{"formula": "La3Cu", "sg": "Imm2", "xc": "HISS", "electronic density of states near the Fermi level (within about 0.2 eV) [states/eV per atom]": 0.857, "average electron speed at the Fermi level [10⁵ m/s]": 3.165}
{"formula": "(101̄0)-oriented hexagonal FeGaIr surface", "sg": "No. 189", "case": "16.4-Å-thick slab", "xc": "optPBE-vdW", "electronic density of states near the Fermi level (within about 0.2 eV) [states/eV per atom]": 0.782, "spin polarisation near the Fermi level [%]": -24.63, "largest local magnetic moment (spin contribution) [μ_B]": 2.719}
{"formula": "hexagonal CuHfZn", "sg": "No. 187", "xc": "HSE06 hybrid DFT", "electronic density of states near the Fermi level (within about 0.2 eV) [states/eV per atom]": 0.615, "average electron speed at the Fermi level [10⁵ m/s]": 5.464}
{"formula": "(010)-oriented monoclinic AlF₆In₂ surface", "sg": "No. 12", "case": "7.2-Å-thick slab", "xc": "HSE06 hybrid DFT", "electronic density of states near the Fermi level (within about 0.2 eV) [states/eV per atom]": 0.047}